Calculated properties

formula & space group & system & method & remark & result \\
\hline
GeSe$_{2}$ in non-crystalline form & - & one He atom, min.-energy site, 1 cell, d(center–nearest atom) = 3.45 Å in pristine glass, min. contact d(He···Se) = 3.47 Å & PBE0-D3(BJ) on r2SCAN+rVV10 geometries & not checked against measurements; a learned potential made the glass & dissolution energy (referenced to the free gas, negative if favorable) -0.03 eV \\
the reaction Co(tmeda)Cl2* → Co(CH3N(CH2)CH2CH2N(CH3)CH3)Cl2* + H* on Si-terminated CoSi2(111) precovered with 5.4 CH3 per nm² & - & 1.49 nm² cell, tmeda: tetramethylethylenediamine & r2SCAN+rVV10//rev-vdW-DF2 & the same calculation in rev-vdW-DF2 missed its lab check on clean surfaces' barriers; the surface itself rearranges; any barrier to entering the layer is left out & E$_{a}$,app (from the gas-phase reactant) -0.51 eV \\
pristine (111) facet of Ni & - & ordered monolayer of the phosphonic acid C12H27O3P (R-PO(OH)2 → RPO3* + H2, R = dodecyl) & rev-vdW-DF2 & not checked against measurements; a small difference, which magnifies errors & energy change per molecule added on taking the packing density from 3.21 to 3.85 per nm² (negative if energy is released) 0.5 eV; energy change per molecule added on taking the packing density from 3.85 to 4.81 per nm² (negative if energy is released) -3.0 eV \\
bare TiN(100) & - & surface Ti atom (bonded to 5 N, and to S of the adsorbate; level with the adsorbate-free surface's top heavy atom; one of 2 alike) beside reacted SF4 (split into FS (on Ti) and 3 × F (on Ti)), coverage 0.86 per nm² & r2SCAN on r2SCAN+rVV10 geometries & other products may be lower & ground-state Bader charge of Ti 1.86 e; final-state partial charge on Ti from Bader analysis, including the charge of the core hole 1.49 e \\
galena (PbS) & Fm$\bar{3}$m & interstitial Mg atom (Mg$_\text{i}$) & r2SCAN+rVV10 with HSE06 band edges & a further charge may be stable; a lower state may be missing; this method missed its lab check & maximum stable charge state 2 e; minimum stable charge q$_{min}$ 0.00 e \\
H/Ge(110) surface, H-covered everywhere but the reaction site & - & reaction GeH3* + H* → GeH2* + H2(g) (elimination from an adsorbed fragment; the group's H leaves with the other site's H) at two bonded surface atoms (Ge-GeH3 and Ge-H), surface supercell of 1.36 nm² & r2SCAN+rVV10 & other bonds change too & zero-point correction to ΔE$_{rxn}$, to the separated products -0.14 eV \\
amorphous In-Ga-O with In:Ga = 1:2 & - & Ga atom (bonded to 4 O; 3.84 Å from the defect) at an O vacancy (charge 0; the missing O was bonded to 3 Ga; nearest metals Ga at 1.5 Å, In at 2.2 Å, Ga at 2.8 Å, Ga at 2.9 Å and Ga at 3.4 Å) & r²SCAN & not checked against measurements; a learned potential made the glass; with the core hole its sign may differ & initial-state ΔBE(Ga 1s) vs. the Ga mean in the defect-free film -0.37 eV; initial-state contribution to the Ga 1s binding energy shift, referenced to the same atom with no defect present -0.28 eV \\
saturated GaAs(110) with one Ga–OH bond per topmost Ga and one As–H bond per topmost As & - & band of the Si-O stretch of O bonded to Ga and Si (mixed with the Ga-O stretch of O bonded to Ga and Si; one mode per cell) at the reacting site after the step O-H* + SiMe3(NMe2) → O-SiMe3* + HNMe2, simulation cell of 1.4 nm² & rev-vdW-DF2 & the product may have lower forms & average bond length for the stretching mode 1.659 Å \\
gas-phase ligand transfer Si(CH$_{3}$)$_{3}$N(CH$_{3}$)$_{2}$ + GeH$_{4}$ → SiH(CH$_{3}$)$_{3}$ + GeH$_{3}$N(CH$_{3}$)$_{2}$ & - & - & PBE0-D3(BJ)//ωB97X-D3(BJ) & not checked against measurements & enthalpic barrier at 298 K from infinitely separated reactants along the singlet reaction path 156.0 kJ mol⁻¹ \\
W(CH$_{3}$)(CH)(ads) → W(CH$_{3}$)(ads) + CH(ads) on W(110) & - & - & harmonic transition-state theory on optB88-vdW//rev-vdW-DF2 & the same calculation in rev-vdW-DF2 missed its lab check on barriers & log10 k$_{f}$(200 °C) in s⁻¹ 5.7; log10 k$_{f}$(300 °C) in s⁻¹ 7.3; log10 k$_{f}$(400 °C) in s⁻¹ 8.4; log₁₀(k_−1/s⁻¹), reverse step, per site with θ = 1 for each reacting adsorbate, T = 300 °C 6.5 \\
hexagonal La$_{2}$O$_{3}$ & P$\bar{3}$m1 & substitutional Cu on the La site (Cu$_\text{La}$), charge +2, spin 1, about C1 symmetry, nucleus: La with 7 O at 2.33 to 2.78 Å, 2.78 Å from the atom with the most spin, mean of 2 alike & HSE & a lower, rearranged state exists; the isotropic part lacks core polarization & principal ¹³⁹La hyperfine coupling of smallest magnitude -5.46 MHz; intermediate-magnitude principal value of the HFC tensor A(¹³⁹La) -5.81 MHz; lanthanum-139 principal hyperfine constant A$_{zz}$ (largest in magnitude) -7.39 MHz \\
non-crystalline In–Ga–Zn oxide with [In]:[Ga]:[Zn] = 2:1:3 & - & Zn atom (bonded to 5 O; 2.71 Å from the defect) at interstitial H (charge +1; as a hydroxyl; nearest metals In at 2.5 Å, In at 2.6 Å, Ga at 2.6 Å, Zn at 2.7 Å and In at 2.7 Å) & HSE06 on r2SCAN geometries & such values missed their lab check; a learned potential made the glass & zinc-67 quadrupolar coupling C_Q -22.6 MHz \\
non-crystalline In–Ga–Zn oxide with [In]:[Ga]:[Zn] = 1:4:1 & - & Ga atom (bonded to 4 O; 2.69 Å from the defect) at interstitial H (charge -1; as a hydroxyl; nearest metals Ga at 2.4 Å, Ga at 2.7 Å, In at 2.8 Å, In at 3.0 Å and Ga at 3.1 Å) & r²SCAN & such values missed their lab check; a learned potential made the glass; metals trap two of the electrons, and in HSE06 such forms are almost never as stable as charge +1 & ⁷¹Ga C_Q -17.8 MHz; asymmetry parameter of the nuclear quadrupole interaction 0.39 \\
one F atom on free-standing monolayer h-BN with a 21.8° tilt boundary of pentagons and heptagons, with B-B bonds & - & the relaxed defect's two sides differ, and one is called the upper, at the transition state for passing through & rev-vdW-DF2 on r2SCAN+rVV10 geometries & bonds of the sheet break open & total magnetic moment 1 Bohr magnetons \\
amorphous In-Ga-O with In:Ga = 1:5 & - & metal atom (of those within 4 Å) whose 1s level changes most at an O vacancy (charge +2) & HSE06 ΔSCF on r2SCAN geometries & not checked against measurements; a learned potential made the glass; some sites include a lasting rearrangement of the glass & site-to-site variation (1σ) in the Ga 2p core-level shift across the 32 sites where the atom in question is Ga 0.49 eV \\
θ-TaN(0001), with a full layer of NH in the places of the next N & - & Si atom (in C3H9Si; bonded to 3 C, and to N of the surface) of the adsorbed product of the step N-H* + SiMe3(NMe2) → N-SiMe3* + HNMe2, θ = 1.12 nm⁻² & RPBE ΔSCF on r2SCAN+rVV10 geometries & not checked against measurements; an idealized termination; the program warned about the relaxation's electronic state; the slab is probably too thin, so it may be 0.4 eV off; the product may have lower forms; the hole is probably overscreened in this small cell & core-level Si 2p3/2 binding-energy shift (relative to Si bonded to N and 3 C in gaseous SiMe3(NMe2), after adding the adsorbate-free surface's work function) -2.56 eV \\